1. HgTe in F-43m, cubic: r²SCAN+rVV10 mass density 7.83 g/cm3, cohesive energy (E<sub>coh</sub>) 1.76 eV atom⁻¹, electronic DOS g(E<sub>F</sub>) 0.005 per eV per atom; vs observed: density 8.21 g/cm³ (zincblende), cohesive energy 1.64 eV per atom
2. In3AsP2 in Imm2: r²SCAN mass density 5.00 g/cm3, decomposition energy ΔE<sub>d</sub> (compound minus competing phases) 3 meV per atom, cohesive energy (E<sub>coh</sub>) 3.18 eV atom⁻¹
3. V<sub>3</sub>LaO<sub>9</sub> in P2<sub>1</sub>/m, monoclinic: r²SCAN mass density 4.19 g/cm3, decomposition energy ΔE<sub>d</sub> (compound minus competing phases) 15 meV per atom, cohesive energy (E<sub>coh</sub>) 6.18 eV atom⁻¹
4. GaHg<sub>2</sub>AgS<sub>4</sub> in I-42m, tetragonal: r²SCAN mass density 6.19 g/cm3, decomposition energy ΔE<sub>d</sub> (compound minus competing phases) 18 meV per atom, cohesive energy (E<sub>coh</sub>) 2.73 eV atom⁻¹